DFT results

- CH3CH(CH2)CH3 adlayer/Al-terminated D0₂₃-ZrAl3(110), simulation cell of 1.47 nm² in the surface plane: RPBE//rev-vdW-DF2 (remark: not checked against measurements) average formation energy per adsorbate at a coverage of 4.8 nm⁻², relative to gas-phase CH4 and H2 3.70 eV, average formation energy per adsorbate at a coverage of 5.4 nm⁻², relative to gas-phase CH4 and H2 4.10 eV
- adlayer of PtCp on Pt(111), simulation cell of 1.69 nm² in the surface plane: RPBE//rev-vdW-DF2 (remark: not checked against measurements) average formation energy per adsorbate with respect to solid Pt, CH4 gas and H2 gas, 5.3 adsorbates/nm² 7.75 eV